Calculated properties

gaseous Si(OH)(OEt), name: ethoxo(hydroxo)silicon
functional: G0W0@ωB97X-D3(BJ)//ωB97X-D3(BJ)
remark: not checked against measurements
binding energy of occupied level 12 (counted from the highest, with levels of like energy grouped): 20.9 eV
binding energy of occupied level 13 (counted from the highest, with levels of like energy grouped): 24.3 eV
binding energy of occupied level 14 (counted from the highest, with levels of like energy grouped): 31.3 eV